HgPb3Se2Te2 [Cmmm, no. 65], (010) in-plane biaxial strain of +1.2% by GFN1-xTB (tight binding) -> atomic volume 28 A^3/atom
CaAu4In2Sn [R-3m, no. 166] by PET-OMat-S (machine-learned potential) -> compression modulus 59 GPa
ordered FeIn0.5Ga1.5Se4 [C2, no. 5], ↑↓↑↓ spin stacking of (001) planes by MS-PBEl -> max. atomic spin moment m_s 3.310 Bohr magnetons
TiSnTaTe6 [P3m1, no. 156] by HSE06+D3(BJ) -> formation enthalpy -0.4 eV/atom
ordered Ga2CS0.5Se0.5 [I-4, no. 82] by r²SCAN -> single-crystal elastic constant C13 81.14 GPa, single-crystal elastic constant C33 165.4 GPa, single-crystal elastic constant C44 91.30 GPa, ν (Hill average) 0.244, longitudinal sound speed in the polycrystalline material 6.174 km/s, polycrystalline shear wave velocity 3.593 km/s
GaPdMn2N [P4/mmm, no. 123] by PET-OMat-S (machine-learned potential) (remark: not the ground state) -> formation enthalpy -0.2 eV/atom
NbAg4 [C2/m, no. 12], fixed VAg4 cell by r²SCAN -> electronic DOS in a window of about ±0.4 eV centered on the Fermi energy 0.767 states/eV per atom
SrRh2SiGe [Fmm2, no. 42], I4mm atomic arrangement by r²SCAN -> electronic DOS in a window of about ±0.4 eV centered on the Fermi energy 0.314 states/eV per atom
Au2CoGeS4 [Pmn2_1, no. 31], moments aligned ferromagnetically by GGA-PBEsol -> electronic DOS in a window of about ±0.4 eV centered on the Fermi energy 0.588 states/eV per atom, spin polarization near E_F -23.21 %, max. atomic spin moment m_s 1.291 Bohr magnetons
FePt2Ga [I4/mmm] by optB88-vdW -> electronic DOS in a window of about ±0.2 eV centered on the Fermi energy 0.728 states/eV per atom, Fermi velocity averaged over the Fermi surface 3.240 10⁵ m/s, spin polarization near E_F -67.07 %, max. atomic spin moment m_s 2.944 Bohr magnetons
Cd3Sn2Se3TeS [Cm, no. 8] by HSE -> computed band gap 1.5 eV
CsAgS3 [C2/c, no. 15], under biaxial strain of +2% in the (001) plane, other dimensions fixed by HSE -> computed lowest direct band-gap energy E_dir 2.753 eV, m_h* (harmonic average over directions) 3.817 m_0, strain energy 1.294 meV per atom, half-trace of the in-plane stress tensor (compression negative) 0.401 GPa
Li9Mg2GeO3 [P-3m1, no. 164] by MACE-MPA-0 (machine-learned potential) -> lowest optical-branch frequency at the BZ center (negative for an imaginary mode) 39.73 cm-1
Ba2HfTaO6 [P4/mmm, no. 123] by LDA -> electronic DOS in a window of about ±0.2 eV centered on the Fermi energy 0.218 states/eV per atom
wurtzite-stannite Cu2ZnSiSe4, (010) in-plane biaxial strain of +2% by HSE -> computed band gap 1.6 eV; vs measured: unstrained Cu2ZnSiSe4 (orthorhombic, wurtzite-derived, Pmn21): band gap = 2.2 eV
ordered Cs2Rb0.5K0.5As [P-6m2, no. 187] by PET-MAD-S 1.6 (machine-learned potential) -> lowest optical-branch frequency at the BZ center (negative for an imaginary mode) 34.68 cm-1
Sr2CuCrO3S [Pmmn, no. 59], ↑↓↑↓ spin order by GGA-PBEsol -> magnetic moment per atom 0.0 μB per atom
Ta8Sb [I4/mmm, no. 139] by LDA -> electronic DOS in a window of about ±0.2 eV centered on the Fermi energy 0.965 states/eV per atom
CsKHgPb [Ama2, no. 40] by PET-OMat-S (machine-learned potential) -> lowest optical-branch frequency at the BZ center (negative for an imaginary mode) 25.23 cm-1
Fe3CoSi4 [R3, no. 146], (0001) in-plane biaxial strain of +1.2% by GGA-PBEsol -> lattice parameter a 6.296 Å, unit cell dimension c 7.594 Å, mass density 6.474 g cm⁻³, nearest-neighbor distance averaged over all atoms 2.275 Å, minimum first-shell distance around Fe 2.279 Å, maximum first-shell Fe–neighbour separation r_max 2.741 Å
Ti4CdC3 [P63/mmc] by GGA-PBEsol -> formation enthalpy -0.8 eV/atom
CsIH6 [R-3m, no. 166] by HSE -> atomic volume 20 A^3/atom
Cs4CrTe4 [I-42m, no. 121] by MS2 -> computed band gap 1.2 eV
BAl4N2P3 [I-4m2, no. 119] by GGA-PBEsol -> formation enthalpy -0.7 eV/atom